First-principles data

DFT-r2SCAN gives Ge3SiO8 (space group C2/m) (+1% uniaxial strain along [001]) an average volume per atom of 9.0 Å³/atom. DFT (LDA) predicts that W3MoS8 (space group Pmm2) (-1.2% biaxial strain in the (010) plane) has an average volume per atom of 16.6 Å³/atom.